Relaxed structures from a DFT study of interstitial H near the interface of amorphous La2O3 on amorphous SiO2

They can include metastable forms and reference structures, such as a clean host or a free molecule. Learned potentials proposed many of the starting structures, and made any amorphous part.

A periodic cell (HLa36O124Si35, net moment 1 μB), relaxed in r2SCAN:
196
Lattice="11 0 0 0 11 0 0 0 26.0342" pbc="T T T"
Si 1.349 3.901 0.066
O 5.705 8.104 0.242
O 0.929 8.221 0.297
La 1.312 0.861 0.419
O 7.411 10.803 0.507
O 9.96 0.438 0.783
La 8.712 2.995 0.76
O 2.728 3.37 0.819
O 0.11 3.275 0.9
La 10.306 6.487 0.881
O 3.01 10.416 1.003
La 2.79 7.072 1.363
O 6.06 3.317 1.54
O 8.797 5.007 2.159
O 5.389 10.668 2.295
La 7.219 9.058 2.481
O 0.876 6.157 2.564
O 9.514 8.39 2.579
La 6.476 5.398 2.747
O 8.586 2.059 2.832
O 1.261 0.872 2.862
O 4.113 5.814 2.91
La 10.036 0.044 3.261
La 2.791 3.879 3.301
La 3.185 10.629 3.307
La 6.333 1.597 3.442
O 2.669 8.332 3.377
O 6.412 7.524 4.033
O 3.957 2.111 4.089
La 9.664 3.94 4.177
La 0.219 7.628 4.214
O 7.898 10.346 4.343
O 6.915 4.157 4.514
O 1.032 3.68 4.783
O 10.143 1.694 5.011
La 4.034 7.218 4.965
O 0.291 9.903 5.01
La 1.303 1.507 5.632
O 3.598 4.952 5.563
O 10.069 5.768 5.63
O 6.453 1.624 5.744
H 3.81 10.234 5.702
O 1.799 7.386 6.095
La 7.351 8.573 6.072
O 2.99 10.7 6.066
La 5.383 3.578 6.233
La 8.5 0.99 6.438
La 1.459 5.11 6.721
O 5.336 7.969 7.02
La 1.131 9.357 7.191
O 1.571 2.738 7.617
O 8.796 3.088 7.591
O 8.986 7.988 7.733
O 7.361 10.334 7.712
O 10.589 0.228 7.841
La 8.856 5.629 7.778
La 4.944 10.478 7.934
O 6.281 4.901 8.09
O 5.072 1.955 8.345
O 10.945 5.203 8.579
O 2.783 9.678 8.653
O 2.918 5.338 8.838
La 10.634 2.659 9.08
La 4.846 6.747 9.065
La 9.246 9.845 9.226
La 3.2 2.907 9.337
La 7.072 2.94 9.28
O 5.214 9.133 9.854
O 8.906 1.345 10.088
O 8.544 4.597 10.137
La 1.187 5.976 10.439
O 0.175 8.682 10.547
O 1.156 3.614 10.689
O 2.587 1.155 10.834
La 2.718 9.728 10.9
O 6.125 6.579 11.176
O 3.168 7.23 11.15
O 4.173 3.773 11.502
O 8.477 9.814 11.477
O 6.533 2.372 11.589
La 6.344 8.852 11.773
La 8.039 5.35 12.145
La 8.536 1.145 12.283
Si 5.381 3.146 12.409
La 2.001 2.534 12.528
O 4.731 10.485 12.459
O 10.65 6.233 12.631
La 10.289 8.746 12.688
La 4.253 6.069 12.8
O 0.032 1.435 13.067
O 1.541 9.712 13.131
O 5.989 4.409 13.206
O 1.929 5.013 13.175
O 8.853 3.361 13.271
O 4.587 2.055 13.374
O 8.184 7.599 13.395
Si 4.707 0.453 13.721
Si 0.568 5.605 13.816
O 5.675 7.677 13.948
O 9.512 10.676 14.073
Si 10.611 0.771 14.499
O 3.33 0.222 14.555
O 6.108 0.295 14.575
Si 7.135 7.728 14.634
Si 2.055 10.203 14.568
Si 9.468 3.489 14.748
O 10.753 4.504 14.705
O 0.965 6.842 14.864
O 0.874 0.083 15.29
O 9.959 2.044 15.332
O 3.52 6.327 15.408
O 2.538 8.885 15.4
O 7.356 9.128 15.439
O 8.293 4.079 15.719
O 7.445 6.571 15.73
Si 2.231 7.345 15.733
Si 6.704 10.52 15.886
O 5.656 4.744 16.182
Si 7.251 5.121 16.385
Si 4.242 5.396 16.59
O 7.805 0.422 16.661
O 3.125 4.277 16.948
O 5.45 10.275 16.883
O 2.074 7.285 17.348
O 0.967 2.88 17.724
O 4.481 6.396 17.84
Si 8.279 1.153 18.017
O 7.596 5.162 17.981
O 9.888 1.327 18.12
O 7.561 2.594 18.18
Si 2.381 3.519 18.17
Si 3.329 7.415 18.385
Si 5.179 9.876 18.418
O 3.904 8.902 18.479
O 3.399 2.357 18.633
Si 10.753 2.544 18.751
O 9.761 3.823 18.917
Si 8.138 3.938 18.89
O 6.516 9.146 19.025
O 4.828 0.21 19.269
O 7.838 0.341 19.331
O 1.968 4.534 19.374
Si 3.762 1.292 19.791
O 2.87 6.939 19.831
Si 7.6 9.9 19.977
O 0.377 2.169 20.208
O 9.051 9.201 20.195
O 2.428 0.518 20.279
O 7.606 4.06 20.409
Si 2.52 5.527 20.521
O 4.401 2.157 21.009
Si 1.097 1.001 21.082
O 3.869 4.822 21.059
O 0.336 8.2 21.17
O 0.035 10.799 21.161
Si 10.255 9.397 21.29
O 6.838 10.104 21.38
O 1.496 5.923 21.724
Si 4.394 3.532 21.859
Si 7.444 3.812 21.989
Si 1.339 7.479 22.225
O 2.864 8.089 22.215
O 5.871 3.849 22.391
O 1.621 1.551 22.513
O 8.016 2.36 22.461
O 9.533 9.376 22.723
O 8.142 4.999 22.811
Si 6.309 10.079 22.87
O 4.753 9.685 23.068
O 3.47 3.359 23.177
Si 3.872 8.361 23.429
O 6.38 0.545 23.551
O 0.816 7.769 23.724
O 7.169 9.03 23.747
Si 2.445 2.202 23.756
O 4.916 7.189 23.794
Si 7.569 1.637 23.856
Si 8.752 8.692 23.931
O 8.976 7.116 24.022
Si 8.3 5.659 24.278
O 8.82 0.829 24.51
O 1.348 2.983 24.681
O 0.961 10.349 24.682
O 3.374 1.338 24.759
O 3.035 8.663 24.796
O 6.999 2.683 24.915
Si 1.331 8.835 24.908
O 6.851 5.926 25.003
O 9.219 4.883 25.302
Si 5.515 6.83 25.29
O 9.219 9.3 25.351
La 4.87 3.513 25.69
Si 8.852 10.825 25.835
O 1.343 5.478 25.92
O 4.513 5.789 26.003
La 4.928 10.471 26.007

A periodic cell (HLa36O124Si35, charge -1), relaxed in r2SCAN:
196
Lattice="11 0 0 0 11 0 0 0 26.0342" pbc="T T T"
La 4.843 10.447 0.003
Si 1.287 3.887 0.23
O 5.722 8.098 0.174
O 0.885 8.188 0.299
La 1.248 0.788 0.428
O 7.308 10.921 0.512
O 9.867 0.453 0.793
La 8.542 3.017 0.818
La 10.162 6.541 0.901
O 2.718 3.482 0.953
O 2.954 10.35 0.992
O 0.06 3.235 1.071
O 6.101 3.352 1.428
La 2.662 6.893 1.406
O 8.723 5.036 2.166
La 7.192 9.06 2.425
O 5.309 10.548 2.367
O 0.618 5.991 2.639
O 9.474 8.349 2.628
O 1.183 0.694 2.758
O 8.538 2.109 2.932
O 4.189 5.931 2.897
La 6.53 5.429 3.027
La 10.029 0.051 3.277
La 3.315 3.789 3.425
O 2.427 8.162 3.387
La 3.081 10.46 3.371
La 6.301 1.512 3.508
La 10.302 3.959 3.801
O 6.313 7.685 4.006
O 5.65 3.725 4.09
O 3.659 1.652 4.269
La 0.21 7.584 4.287
O 7.846 10.365 4.316
O 1.448 3.604 4.739
O 10.376 1.782 4.947
La 3.982 7.355 5.047
O 0.327 9.926 5.029
H 7.335 5.442 5.51
O 10.368 5.556 5.53
La 1.536 1.463 5.594
O 3.772 5.111 5.726
O 6.559 1.713 5.77
O 3.315 10.016 5.879
La 7.463 8.473 6.035
O 1.802 7.352 6.218
La 8.643 1.021 6.337
La 5.537 3.703 6.393
La 1.593 5.032 6.743
O 5.394 8.048 6.971
La 1.387 9.463 7.095
O 1.663 2.653 7.608
O 8.808 3.016 7.633
La 8.944 5.502 7.637
O 9.052 7.861 7.642
O 7.492 10.295 7.56
La 4.945 10.459 7.689
O 10.597 0.242 7.821
O 6.421 4.947 8.249
O 5.138 1.975 8.328
O 0.023 5.076 8.562
O 2.811 10.449 8.641
O 3.018 5.2 8.877
La 4.916 6.663 9.043
La 10.687 2.585 9.056
La 9.339 9.79 9.107
La 7.14 2.881 9.331
La 3.223 2.66 9.389
O 5.108 9.099 9.766
O 8.95 1.302 10.095
O 8.638 4.514 10.186
La 1.275 5.84 10.406
O 0.279 8.719 10.466
O 1.197 3.508 10.716
La 2.801 9.765 10.824
O 2.678 1.116 11.086
O 6.169 6.563 11.145
O 3.221 7.18 11.076
O 8.523 9.754 11.378
O 4.198 3.733 11.522
O 6.551 2.31 11.621
La 6.373 8.84 11.654
La 8.098 5.326 12.125
La 8.568 1.083 12.26
Si 5.41 3.119 12.428
O 4.832 10.484 12.422
La 2.018 2.541 12.632
O 10.659 6.215 12.62
La 10.347 8.727 12.583
La 4.299 6.061 12.745
O 0.039 1.373 13.042
O 1.959 5.037 13.138
O 1.603 9.639 13.087
O 6.031 4.397 13.194
O 8.869 3.307 13.261
O 4.63 2.044 13.425
O 8.214 7.63 13.359
Si 4.756 0.429 13.698
Si 0.587 5.586 13.791
O 5.696 7.703 13.88
O 9.541 10.602 14.06
O 3.38 0.15 14.521
Si 10.634 0.706 14.473
Si 2.099 10.141 14.521
O 6.142 0.265 14.579
Si 7.15 7.73 14.579
Si 9.504 3.433 14.723
O 10.807 4.432 14.653
O 0.973 6.79 14.876
O 0.919 0.03 15.243
O 9.994 1.987 15.316
O 3.543 6.271 15.399
O 2.566 8.83 15.38
O 7.344 9.084 15.477
O 7.439 6.522 15.639
O 8.346 4.051 15.709
Si 2.253 7.293 15.718
Si 6.721 10.498 15.893
O 5.68 4.69 16.174
Si 7.277 5.092 16.337
Si 4.263 5.34 16.578
O 7.836 0.401 16.655
O 5.469 10.311 16.911
O 3.15 4.216 16.951
O 2.094 7.233 17.334
O 0.955 2.855 17.739
O 4.497 6.343 17.832
O 7.621 5.167 17.937
Si 8.272 1.153 18.01
O 9.88 1.315 18.153
O 7.564 2.602 18.154
Si 2.37 3.499 18.177
Si 3.35 7.372 18.365
O 3.913 8.865 18.431
Si 5.163 9.871 18.426
O 3.357 2.335 18.697
Si 10.743 2.537 18.776
O 9.755 3.82 18.927
Si 8.133 3.947 18.87
O 6.493 9.145 19.052
O 4.755 0.171 19.305
O 7.786 0.359 19.32
O 1.937 4.554 19.338
O 2.899 6.924 19.823
Si 3.709 1.261 19.851
Si 7.563 9.93 19.995
O 0.356 2.176 20.241
O 9.014 9.246 20.234
O 2.373 0.506 20.366
O 7.578 4.085 20.382
Si 2.489 5.524 20.505
O 4.359 2.12 21.067
O 3.801 4.776 21.064
Si 1.047 1.022 21.161
O 0.282 8.226 21.183
Si 10.202 9.417 21.35
O 10.969 10.831 21.261
O 6.791 10.16 21.383
O 1.447 5.936 21.682
Si 4.345 3.512 21.891
Si 7.41 3.826 21.965
Si 1.291 7.482 22.217
O 2.803 8.114 22.183
O 7.981 2.367 22.416
O 5.834 3.861 22.362
O 1.553 1.605 22.586
O 8.109 5.007 22.8
O 9.474 9.334 22.775
Si 6.228 10.141 22.862
O 4.669 9.743 23.02
O 3.429 3.367 23.22
Si 3.82 8.398 23.389
O 6.302 0.609 23.527
O 4.894 7.247 23.719
O 0.78 7.714 23.726
O 7.077 9.092 23.744
Si 7.521 1.67 23.826
Si 2.397 2.23 23.839
Si 8.637 8.705 23.978
O 8.82 7.126 24.105
Si 8.191 5.631 24.295
O 8.75 0.825 24.48
O 0.881 10.295 24.666
O 3.332 1.341 24.807
O 1.324 2.981 24.818
O 2.991 8.663 24.764
O 6.977 2.748 24.854
O 6.696 5.832 24.947
Si 1.29 8.793 24.91
Si 5.427 6.843 25.235
O 9.113 4.88 25.333
O 9.077 9.32 25.405
La 4.86 3.588 25.692
Si 8.75 10.874 25.842
O 4.337 5.858 25.885
O 1.184 5.451 26.001

A periodic cell (HLa36O124Si35, charge +1), relaxed in r2SCAN:
196
Lattice="11 0 0 0 11 0 0 0 26.0342" pbc="T T T"
Si 1.427 3.871 0.092
O 5.674 8.156 0.243
O 0.953 8.24 0.263
La 1.313 0.788 0.468
O 7.408 10.835 0.518
O 9.954 0.438 0.837
La 8.817 3.031 0.786
O 2.808 3.342 0.849
La 10.413 6.504 0.885
O 0.202 3.255 0.966
O 3.023 10.361 1.019
La 2.904 7.327 1.373
O 6.171 3.395 1.511
O 5.389 10.83 2.243
O 8.892 4.968 2.312
La 7.109 9.068 2.419
O 9.377 8.358 2.525
O 1.039 6.355 2.586
La 6.516 5.415 2.814
O 1.181 0.597 2.935
O 8.611 2.032 2.89
O 4.166 5.835 2.929
La 6.386 1.702 3.227
La 2.595 4.2 3.247
O 3.175 8.498 3.337
La 9.983 10.93 3.307
La 3.285 10.747 3.399
O 6.431 7.509 4.041
O 3.631 2.35 4.265
La 10.782 7.373 4.324
O 7.654 10.41 4.28
La 9.46 3.839 4.38
O 6.783 3.875 4.482
O 0.833 4.041 4.829
O 10.315 1.611 5.002
La 4.063 7.246 5
H 6.498 0.265 5.254
O 10.272 9.436 5.323
La 1.532 1.774 5.547
O 9.32 5.995 5.583
O 6.105 1.079 5.653
O 3.615 5.003 5.665
O 2.72 10.695 5.836
O 1.633 7.404 5.949
La 7.642 8.431 6.037
La 5.201 3.413 6.171
La 8.742 0.82 6.471
O 5.373 8.159 6.844
La 1.53 5.219 6.873
La 1.17 9.5 6.998
O 8.75 2.972 7.462
O 1.605 2.818 7.633
O 7.458 10.279 7.592
La 4.923 10.375 7.755
O 10.557 0.211 7.891
La 8.672 5.531 7.908
O 6.187 4.762 8.052
O 8.628 7.795 8.108
O 5.005 1.894 8.216
O 10.898 5.206 8.586
O 2.804 9.626 8.582
O 2.915 5.394 8.859
La 10.609 2.683 9.107
La 4.87 6.758 9.062
La 7.027 2.759 9.226
La 9.262 9.726 9.284
La 3.209 2.897 9.365
O 5.242 9.105 9.777
O 8.881 1.301 10.067
O 8.518 4.39 10.119
La 1.159 6.011 10.48
O 0.154 8.573 10.584
O 1.143 3.603 10.677
O 2.583 1.15 10.813
La 2.736 9.721 10.844
O 6.125 6.539 11.111
O 3.198 7.234 11.13
O 6.493 2.329 11.545
O 4.147 3.758 11.505
O 8.477 9.787 11.494
La 6.342 8.823 11.737
La 8.023 5.293 12.111
La 8.525 1.125 12.278
Si 5.367 3.119 12.388
O 4.751 10.473 12.418
La 1.985 2.519 12.533
O 10.631 6.194 12.63
La 10.282 8.709 12.735
La 4.245 6.05 12.796
O 0.015 1.422 13.043
O 1.923 5.01 13.144
O 1.552 9.692 13.086
O 5.995 4.384 13.167
O 8.838 3.343 13.268
O 4.58 2.033 13.359
O 8.172 7.547 13.371
Si 4.715 0.428 13.695
Si 0.563 5.577 13.813
O 5.672 7.654 13.912
O 9.508 10.659 14.059
O 3.339 0.185 14.522
Si 10.609 0.754 14.481
Si 2.061 10.174 14.529
O 6.111 0.278 14.557
Si 7.128 7.704 14.614
Si 9.465 3.467 14.745
O 10.77 4.457 14.69
O 0.957 6.814 14.858
O 0.881 0.061 15.249
O 9.955 2.019 15.319
O 3.517 6.299 15.391
O 2.53 8.855 15.365
O 7.357 9.115 15.398
O 8.302 4.075 15.716
O 7.431 6.56 15.724
Si 2.23 7.319 15.724
Si 6.715 10.507 15.871
O 5.662 4.723 16.169
Si 7.253 5.11 16.386
O 7.814 0.42 16.639
Si 4.248 5.378 16.579
O 3.133 4.263 16.948
O 5.475 10.253 16.881
O 2.085 7.271 17.338
O 0.978 2.871 17.726
O 4.497 6.392 17.816
Si 8.287 1.15 18.001
O 7.598 5.152 17.981
O 9.896 1.326 18.11
O 7.569 2.589 18.189
Si 2.393 3.506 18.173
Si 3.345 7.404 18.372
Si 5.19 9.864 18.418
O 3.911 8.894 18.467
O 3.415 2.351 18.641
Si 10.761 2.538 18.751
O 9.77 3.818 18.919
Si 8.148 3.934 18.898
O 6.516 9.131 19.048
O 4.838 0.199 19.265
O 7.847 0.326 19.306
O 1.986 4.521 19.379
Si 3.779 1.284 19.796
O 2.903 6.92 19.822
Si 7.611 9.898 19.975
O 0.386 2.165 20.209
O 9.06 9.199 20.201
O 2.444 0.517 20.293
O 7.632 4.073 20.427
Si 2.541 5.515 20.52
O 4.426 2.143 21.018
Si 1.11 1.002 21.086
O 3.874 4.802 21.086
O 0.354 8.207 21.15
O 0.046 10.801 21.172
Si 10.268 9.399 21.286
O 6.869 10.141 21.386
O 1.52 5.931 21.719
Si 4.415 3.513 21.873
Si 7.467 3.826 22.006
Si 1.365 7.49 22.196
O 2.888 8.111 22.191
O 5.891 3.848 22.41
O 1.635 1.552 22.523
O 8.048 2.38 22.486
O 9.56 9.368 22.729
O 8.152 5.008 22.857
Si 6.343 10.104 22.873
O 4.782 9.713 23.067
O 3.513 3.323 23.211
Si 3.894 8.387 23.402
O 6.42 0.562 23.579
O 0.841 7.781 23.699
O 7.188 9.038 23.747
Si 2.466 2.171 23.772
O 4.93 7.214 23.79
Si 7.603 1.665 23.883
Si 8.772 8.707 23.943
O 8.999 7.131 24.069
Si 8.307 5.683 24.315
O 8.858 0.869 24.551
O 1.387 2.955 24.718
O 0.962 10.371 24.676
O 3.389 1.293 24.773
O 3.049 8.703 24.765
O 7.04 2.713 24.947
Si 1.345 8.854 24.866
O 6.853 5.958 25.033
Si 5.516 6.873 25.293
O 9.218 4.921 25.369
O 9.227 9.331 25.36
La 4.915 3.595 25.66
La 4.884 10.544 25.939
Si 8.856 10.846 25.859
O 1.397 5.45 25.973
O 4.512 5.845 26.022

A periodic cell (HLa36O124Si35, charge -1), relaxed in r2SCAN:
196
Lattice="11 0 0 0 11 0 0 0 26.0342" pbc="T T T"
La 4.919 10.47 0.023
Si 1.387 3.907 0.066
O 5.718 8.114 0.236
O 0.959 8.239 0.304
La 1.406 0.863 0.526
O 7.467 10.819 0.541
La 8.773 3.035 0.713
O 10.035 0.44 0.759
O 2.765 3.348 0.806
O 0.157 3.303 0.93
La 10.328 6.519 0.876
O 3.04 10.382 1.097
La 2.824 7.11 1.4
O 6.136 3.324 1.495
O 8.804 5.012 2.145
O 5.418 10.727 2.287
O 9.486 8.318 2.489
La 7.222 9.045 2.507
O 0.898 6.192 2.553
O 8.657 2.075 2.759
La 6.499 5.368 2.803
O 4.127 5.755 2.915
O 1.378 0.931 2.981
La 10.087 0.036 3.243
La 6.419 1.621 3.29
La 2.765 3.849 3.306
O 2.79 8.351 3.379
La 3.29 10.622 3.518
O 6.423 7.464 4.037
O 4.104 2.214 4.103
La 9.677 3.899 4.163
La 0.1 7.565 4.229
O 7.976 10.373 4.266
O 6.943 3.953 4.5
O 1.008 3.704 4.787
O 0.224 9.807 4.91
O 10.136 1.675 4.985
La 4.01 7.178 4.988
H 5.937 0.373 5.575
O 3.565 4.886 5.599
O 10.027 5.735 5.636
O 6.31 1.315 5.728
La 1.291 1.516 5.705
O 1.749 7.335 6.012
La 7.218 8.61 6.077
La 5.297 3.502 6.173
O 2.833 10.766 6.171
La 8.597 0.925 6.474
La 1.378 5.123 6.735
O 5.256 7.862 7
La 1.193 9.375 7.094
O 8.702 3.025 7.543
O 1.439 2.787 7.685
La 8.717 5.615 7.73
O 7.346 10.393 7.74
La 4.756 10.452 7.741
O 10.521 0.115 7.752
O 8.743 7.907 7.87
O 6.209 4.8 8.075
O 4.945 1.979 8.205
O 10.845 5.25 8.588
O 2.792 9.326 8.663
O 2.835 5.378 8.838
La 4.775 6.779 9.053
La 6.976 2.837 9.219
La 10.52 2.813 9.177
La 9.191 9.778 9.214
La 3.135 2.95 9.309
O 5.21 9.101 9.851
O 8.886 1.318 10.081
O 8.53 4.442 10.105
La 1.128 6.087 10.408
O 0.128 8.556 10.582
O 1.115 3.672 10.72
O 2.546 1.155 10.782
La 2.776 9.722 10.87
O 6.112 6.531 11.166
O 3.155 7.234 11.198
O 4.147 3.749 11.494
O 8.469 9.794 11.494
O 6.491 2.327 11.56
La 6.332 8.821 11.73
La 8.01 5.306 12.078
La 8.508 1.117 12.256
Si 5.36 3.118 12.39
La 1.98 2.53 12.499
O 4.741 10.477 12.457
O 10.673 6.207 12.636
La 10.277 8.717 12.695
La 4.239 6.04 12.795
O 0.006 1.441 13.051
O 1.55 9.713 13.111
O 5.986 4.373 13.184
O 8.829 3.349 13.26
O 1.944 4.968 13.258
O 4.568 2.039 13.372
O 8.181 7.538 13.387
Si 4.705 0.441 13.72
Si 0.568 5.579 13.835
O 5.664 7.652 13.941
O 9.503 10.669 14.073
Si 10.594 0.773 14.481
O 3.341 0.193 14.567
O 6.104 0.297 14.583
Si 7.127 7.7 14.612
Si 2.046 10.2 14.551
Si 9.441 3.479 14.735
O 10.719 4.498 14.721
O 0.944 6.823 14.892
O 0.87 0.097 15.265
O 9.938 2.037 15.327
O 3.512 6.343 15.419
O 2.495 8.886 15.411
O 7.359 9.112 15.402
O 8.262 4.062 15.711
O 7.427 6.569 15.744
Si 2.211 7.344 15.743
Si 6.715 10.499 15.87
O 5.637 4.739 16.18
Si 7.234 5.112 16.377
Si 4.231 5.407 16.59
O 7.821 0.392 16.653
O 5.472 10.243 16.883
O 3.11 4.298 16.962
O 2.071 7.286 17.364
O 0.969 2.885 17.737
O 4.485 6.402 17.845
Si 8.29 1.138 18
O 7.582 5.145 17.975
O 9.898 1.32 18.12
O 7.565 2.576 18.161
Si 2.378 3.534 18.183
Si 3.331 7.415 18.393
Si 5.185 9.87 18.419
O 3.903 8.905 18.49
O 3.408 2.379 18.64
Si 10.753 2.542 18.756
O 9.752 3.815 18.918
Si 8.128 3.921 18.879
O 6.51 9.14 19.051
O 4.832 0.219 19.247
O 7.849 0.331 19.317
O 1.96 4.541 19.393
Si 3.772 1.3 19.784
O 2.885 6.935 19.843
Si 7.605 9.903 19.984
O 0.378 2.176 20.216
O 9.053 9.195 20.195
O 2.436 0.53 20.267
O 7.589 4.039 20.396
Si 2.521 5.531 20.541
O 4.419 2.151 21.006
Si 1.107 1.004 21.081
O 3.86 4.808 21.08
O 0.05 10.797 21.131
O 0.334 8.2 21.178
Si 10.26 9.404 21.285
O 6.857 10.142 21.387
O 1.502 5.939 21.744
Si 4.398 3.517 21.871
Si 7.449 3.802 21.982
Si 1.345 7.499 22.242
O 2.87 8.105 22.217
O 8.029 2.352 22.445
O 5.876 3.845 22.393
O 1.632 1.535 22.517
O 9.54 9.426 22.716
O 8.154 4.996 22.785
Si 6.315 10.105 22.875
O 4.761 9.701 23.038
O 3.482 3.323 23.189
Si 3.885 8.383 23.427
O 6.384 0.569 23.558
O 0.825 7.816 23.734
O 7.178 9.056 23.745
Si 2.447 2.171 23.779
O 4.926 7.209 23.787
Si 7.589 1.645 23.854
O 8.983 7.14 23.941
Si 8.763 8.718 23.917
Si 8.32 5.685 24.241
O 8.833 0.833 24.512
O 1.355 2.97 24.691
O 1.005 10.394 24.719
O 3.383 1.314 24.779
O 3.058 8.692 24.795
O 7.036 2.72 24.888
Si 1.357 8.875 24.925
O 6.876 5.956 24.968
O 9.257 4.927 25.261
Si 5.534 6.844 25.283
O 9.243 9.305 25.337
La 4.9 3.528 25.681
Si 8.896 10.832 25.846
O 1.395 5.48 25.91
O 4.542 5.795 25.994

A periodic cell (HLa36O124Si35, net moment 1 μB), relaxed in r2SCAN:
196
Lattice="11 0 0 0 11 0 0 0 26.0342" pbc="T T T"
La 4.881 10.448 0.002
Si 1.308 3.897 0.216
O 5.723 8.092 0.209
O 0.879 8.207 0.296
La 1.292 0.789 0.428
O 7.349 10.898 0.516
La 8.529 3.012 0.709
O 9.909 0.468 0.759
La 10.189 6.533 0.816
O 2.721 3.473 0.959
O 2.997 10.358 1.011
O 0.066 3.29 1.081
O 6.105 3.333 1.414
La 2.697 6.945 1.354
O 8.73 5.04 2.08
O 5.346 10.619 2.386
La 7.206 9.089 2.469
O 0.655 6.023 2.564
O 9.509 8.432 2.597
O 1.222 0.763 2.78
O 8.6 2.135 2.842
La 6.504 5.463 2.871
O 4.163 5.966 2.9
La 10.041 0.053 3.239
O 2.466 8.224 3.347
La 3.309 3.842 3.447
La 3.133 10.52 3.392
La 6.353 1.596 3.473
La 10.351 3.84 3.568
O 6.334 7.66 4.034
O 5.717 3.84 4.106
La 0.272 7.674 4.152
O 7.88 10.411 4.316
O 3.691 1.74 4.356
O 1.396 3.659 4.732
O 10.359 1.796 4.909
La 3.984 7.357 5.04
O 0.347 9.957 4.998
H 9.244 5.754 5.303
O 10.217 5.601 5.414
La 1.514 1.493 5.584
O 6.598 1.774 5.736
O 3.712 5.109 5.72
O 3.319 9.984 5.876
La 7.46 8.492 6.09
O 1.733 7.338 6.151
La 8.653 1.042 6.339
La 5.417 3.617 6.405
La 1.567 5.048 6.778
O 5.392 8.012 6.986
La 1.366 9.456 7.076
O 1.666 2.672 7.597
O 7.489 10.337 7.586
O 8.812 3.007 7.719
La 4.913 10.413 7.724
O 10.6 0.253 7.817
O 8.95 7.846 7.796
La 8.812 5.516 8.005
O 6.351 4.856 8.24
O 5.105 1.911 8.326
O 10.992 5.086 8.593
O 2.771 10.393 8.641
O 2.973 5.203 8.851
La 10.694 2.53 9.065
La 4.874 6.643 9.077
La 9.326 9.811 9.16
La 7.103 2.778 9.348
La 3.202 2.656 9.41
O 5.072 9.066 9.774
O 8.948 1.291 10.138
O 8.536 4.546 10.214
La 1.25 5.824 10.453
O 0.255 8.724 10.501
O 1.182 3.496 10.723
La 2.749 9.745 10.844
O 2.631 1.104 11.069
O 3.193 7.147 11.08
O 6.138 6.548 11.159
O 8.494 9.753 11.409
O 4.175 3.72 11.517
O 6.525 2.292 11.642
La 6.344 8.829 11.671
La 8.039 5.32 12.206
La 8.544 1.067 12.315
Si 5.376 3.103 12.436
O 4.796 10.472 12.424
La 1.989 2.52 12.648
O 10.622 6.198 12.638
La 10.318 8.714 12.623
La 4.264 6.051 12.779
O 0.017 1.359 13.07
O 1.924 5.024 13.136
O 1.575 9.633 13.104
O 5.987 4.379 13.214
O 8.852 3.295 13.277
O 4.588 2.028 13.424
O 8.176 7.624 13.367
Si 4.731 0.414 13.705
Si 0.558 5.572 13.808
O 5.664 7.695 13.886
O 9.524 10.587 14.088
O 3.359 0.137 14.532
Si 10.617 0.692 14.504
Si 2.079 10.128 14.54
O 6.128 0.26 14.571
Si 7.115 7.727 14.594
Si 9.483 3.419 14.745
O 10.789 4.415 14.671
O 0.949 6.781 14.88
O 0.902 0.018 15.269
O 9.966 1.972 15.337
O 3.516 6.258 15.405
O 2.549 8.814 15.387
O 7.311 9.079 15.485
O 7.41 6.508 15.634
O 8.317 4.044 15.71
Si 2.228 7.281 15.731
Si 6.69 10.496 15.901
O 5.652 4.681 16.18
Si 7.248 5.083 16.344
Si 4.236 5.328 16.59
O 7.803 0.387 16.677
O 5.421 10.312 16.896
O 3.12 4.207 16.953
O 2.068 7.224 17.344
O 0.929 2.848 17.743
O 4.471 6.333 17.84
O 7.599 5.163 17.938
Si 8.245 1.143 18.03
O 9.853 1.306 18.165
O 7.537 2.594 18.157
Si 2.346 3.487 18.182
Si 3.327 7.367 18.374
O 3.894 8.857 18.438
Si 5.141 9.866 18.416
O 3.339 2.323 18.691
Si 10.719 2.53 18.783
O 9.728 3.812 18.936
Si 8.108 3.941 18.869
O 6.489 9.143 19.007
O 4.747 0.163 19.307
O 7.766 0.357 19.349
O 1.921 4.54 19.348
Si 3.698 1.255 19.847
O 2.869 6.92 19.831
Si 7.554 9.902 19.976
O 0.342 2.175 20.245
O 9.015 9.229 20.201
O 2.365 0.5 20.367
O 7.536 4.085 20.373
Si 2.47 5.516 20.51
O 4.346 2.119 21.062
O 3.79 4.78 21.068
Si 1.036 1.015 21.154
O 0.291 8.223 21.176
O 10.96 10.824 21.242
Si 10.2 9.408 21.318
O 6.773 10.063 21.371
O 1.433 5.926 21.695
Si 4.33 3.51 21.885
Si 7.385 3.831 21.953
Si 1.288 7.475 22.217
O 2.812 8.083 22.207
O 7.976 2.379 22.406
O 5.815 3.853 22.377
O 1.538 1.591 22.587
O 9.462 9.333 22.741
O 8.082 5.027 22.77
Si 6.235 10.09 22.857
O 4.677 9.707 23.062
O 3.41 3.365 23.217
Si 3.827 8.36 23.415
O 6.32 0.572 23.49
O 0.768 7.729 23.724
Si 7.513 1.653 23.794
Si 2.388 2.218 23.828
O 4.903 7.212 23.753
O 7.089 9.062 23.762
Si 8.661 8.698 23.96
O 8.869 7.121 24.101
Si 8.218 5.633 24.262
O 8.751 0.843 24.478
O 0.927 10.312 24.663
O 3.339 1.345 24.804
O 6.936 2.714 24.829
O 1.32 2.961 24.829
O 2.994 8.62 24.791
Si 1.295 8.799 24.902
O 6.755 5.849 24.978
O 9.159 4.844 25.258
Si 5.465 6.831 25.261
O 9.123 9.325 25.374
La 4.834 3.555 25.661
Si 8.784 10.869 25.826
O 4.403 5.827 25.935
O 1.229 5.457 25.954
